Simulation summary

Mo(321) with adsorbed BHCl2 by rev-vdW-DF2 (remark: this method missed its lab check on binding energies; some starts fell apart, so it may be short-lived) => harmonic free energy of adsorption at 10 Pa (200 °C) -1.23 eV, harmonic free energy of adsorption at 10 Pa (300 °C) -0.97 eV, harmonic free energy of adsorption at 10 Pa (400 °C) -0.71 eV
CH3Br* on N/Ti-terminated TiN(100) by rev-vdW-DF2 (remark: this method missed its lab check on binding energies) => harmonic free energy of adsorption at 10 Pa (200 °C) 0.61 eV, harmonic free energy of adsorption at 10 Pa (300 °C) 0.82 eV, harmonic free energy of adsorption at 10 Pa (400 °C) 1.03 eV
Ta(N(CH3)2)5/Al3Ta(110) (Al-terminated) by optB88-vdW//rev-vdW-DF2 (remark: the same calculation in rev-vdW-DF2 missed its lab check on binding energies) => harmonic free energy of adsorption at 10 Pa (200 °C) 0.39 eV, harmonic free energy of adsorption at 10 Pa (300 °C) 0.68 eV, harmonic free energy of adsorption at 10 Pa (400 °C) 0.97 eV
(CH3)3CNH2(ads) on the mixed Mo–Si termination of tetragonal MoSi2(110) by r²SCAN+rVV10//rev-vdW-DF2 (remark: the same calculation in rev-vdW-DF2 missed its lab check on binding energies) => harmonic free energy of adsorption at 10 Pa (200 °C) -0.10 eV, harmonic free energy of adsorption at 10 Pa (300 °C) 0.16 eV, harmonic free energy of adsorption at 10 Pa (400 °C) 0.42 eV
cyclic adsorbate cyclo[CH(CH2CH3)CH2CH2CH2CH2] on a Ru(10-11) slab by r²SCAN+rVV10//rev-vdW-DF2 (remark: the same calculation in rev-vdW-DF2 missed its lab check on binding energies) => harmonic free energy of adsorption at 10 Pa (200 °C) 0.07 eV, harmonic free energy of adsorption at 10 Pa (300 °C) 0.33 eV, harmonic free energy of adsorption at 10 Pa (400 °C) 0.58 eV
cyclo[C(CH2CH3)CH2CH2CH2CH] on Ni-terminated δ-Ni2Si(100) (axes b < a < c) by optB88-vdW//rev-vdW-DF2 (remark: the same calculation in rev-vdW-DF2 missed its lab check on binding energies) => harmonic free energy of adsorption at 10 Pa (200 °C) -0.26 eV, harmonic free energy of adsorption at 10 Pa (300 °C) 0.03 eV, harmonic free energy of adsorption at 10 Pa (400 °C) 0.32 eV
W(110) with adsorbed CH2CO by RPBE//rev-vdW-DF2 (remark: the same calculation in rev-vdW-DF2 missed its lab check on binding energies) => harmonic free energy of adsorption at 10 Pa (200 °C) -0.65 eV, harmonic free energy of adsorption at 10 Pa (300 °C) -0.37 eV, harmonic free energy of adsorption at 10 Pa (400 °C) -0.09 eV
HCHO on Si-terminated tetragonal WSi2(112) by r²SCAN+rVV10//rev-vdW-DF2 (remark: the same calculation in rev-vdW-DF2 missed its lab check on binding energies) => harmonic free energy of adsorption at 10 Pa (200 °C) -0.76 eV, harmonic free energy of adsorption at 10 Pa (300 °C) -0.50 eV, harmonic free energy of adsorption at 10 Pa (400 °C) -0.24 eV
RhF4 adsorbed on Si-terminated MnP-type RhSi(011) (axes b < a < c) by rev-vdW-DF2 (remark: this method missed its lab check on binding energies) => harmonic free energy of adsorption at 10 Pa (200 °C) -4.47 eV, harmonic free energy of adsorption at 10 Pa (300 °C) -4.19 eV, harmonic free energy of adsorption at 10 Pa (400 °C) -3.91 eV
SiBr2 adsorbed on Si-terminated ZrSi2(021) (axes c < a < b) by optB88-vdW//rev-vdW-DF2 (remark: the same calculation in rev-vdW-DF2 missed its lab check on binding energies; some starts fell apart, so it may be short-lived) => harmonic free energy of adsorption at 10 Pa (200 °C) -1.00 eV, harmonic free energy of adsorption at 10 Pa (300 °C) -0.74 eV, harmonic free energy of adsorption at 10 Pa (400 °C) -0.48 eV
AlCpCl2 adsorbed on Al-terminated γ-TiAl(110) by rev-vdW-DF2 (remark: this method missed its lab check on binding energies) => harmonic free energy of adsorption at 10 Pa (200 °C) -0.68 eV, harmonic free energy of adsorption at 10 Pa (300 °C) -0.41 eV, harmonic free energy of adsorption at 10 Pa (400 °C) -0.14 eV
AlH(CH3)Cl adsorbed on the Al-terminated θ-CuAl2(001) surface by r²SCAN+rVV10//rev-vdW-DF2 (remark: the same calculation in rev-vdW-DF2 missed its lab check on binding energies) => harmonic free energy of adsorption at 10 Pa (200 °C) -0.60 eV, harmonic free energy of adsorption at 10 Pa (300 °C) -0.34 eV, harmonic free energy of adsorption at 10 Pa (400 °C) -0.07 eV
I2 adsorbed on the Si-terminated NiSi2(111) surface by RPBE//rev-vdW-DF2 (remark: the same calculation in rev-vdW-DF2 missed its lab check on binding energies) => harmonic free energy of adsorption at 10 Pa (200 °C) 0.70 eV, harmonic free energy of adsorption at 10 Pa (300 °C) 0.93 eV, harmonic free energy of adsorption at 10 Pa (400 °C) 1.16 eV
SiF2 adsorbed on Co/Si-terminated CoSi2(110) by RPBE//rev-vdW-DF2 (remark: the same calculation in rev-vdW-DF2 missed its lab check on binding energies) => harmonic free energy of adsorption at 10 Pa (200 °C) -0.22 eV, harmonic free energy of adsorption at 10 Pa (300 °C) 0.03 eV, harmonic free energy of adsorption at 10 Pa (400 °C) 0.28 eV
Cu(111) with adsorbed CHCOH by rev-vdW-DF2 (remark: this method missed its lab check on binding energies) => harmonic free energy of adsorption at 10 Pa (200 °C) -0.60 eV, harmonic free energy of adsorption at 10 Pa (300 °C) -0.33 eV, harmonic free energy of adsorption at 10 Pa (400 °C) -0.06 eV
SiH2Br2 adsorbed on the Si-terminated Mo3Si(110) surface by rev-vdW-DF2 (remark: this method missed its lab check on binding energies; some starts fell apart, so it may be short-lived) => harmonic free energy of adsorption at 10 Pa (200 °C) -0.39 eV, harmonic free energy of adsorption at 10 Pa (300 °C) -0.13 eV, harmonic free energy of adsorption at 10 Pa (400 °C) 0.14 eV